First-principles data

We ran r²SCAN + SOC on TiFeCoGe (F-43m) and found that its MAE density is -0.60 MJ/m³ and its magneto-crystalline anisotropy energy E_MCA is -0.091 meV per magnetic atom.
When Mn_Hg in BaHgSe2 (Pmc2_1) (2b site (0.5, 0.14, 0.51), under growth conditions most favorable to the defect) is calculated with r²SCAN+rVV10 with HSE06 band edges, the formation energy with the Fermi level at midgap is 0.22 eV.
We ran HSE06 hybrid DFT on BaMnN3 (Cmcm) and found that its calculated E_gap is 0.17 eV.
When TaRhPt2 (I4/mmm) is calculated with r2SCAN meta-GGA, the EFG tensor eigenvalue V_zz for Pt is -1.56 ×10²¹ V/m² and the asymmetry parameter η of the Pt EFG tensor is 0.00.
We ran r²SCAN + SOC on Ni4Pt3 (Immm) and found that its MAE density is 2.04 MJ/m³, its magneto-crystalline anisotropy energy E_MCA is 0.28 meV per magnetic atom, its anisotropy field B_a is 8.4 T, its dimensionless magnetic hardness (κ) is 2.62 and its theoretical limit of the magnetic energy product (BH)_max is 74 kJ/m³.
We ran r²SCAN+rVV10 on NbAs(001) on top of Cu(100) (remark: the work of separation and contact potential missed their lab checks) and found that its ideal work of separation is 2.68 J/m2, its shortest interfacial contact distance is 2.46 Å and its work function difference (film minus the substrate) is -0.07 eV.
When Ca10(PO4)6Se (P-3) (at 300 K) is calculated with r2SCAN meta-GGA, the κ_lat (a axis) is 1.3 W/m-K, the b-axis lattice thermal conductivity is 1.3 W/m-K and the phonon thermal conductivity parallel to c is 1.7 W/m-K.
We ran r²SCAN + SOC on NbCr2P (Cmcm) and found that its MAE density is 0.033 MJ/m³ and its magneto-crystalline anisotropy energy E_MCA is 0.0057 meV per magnetic atom.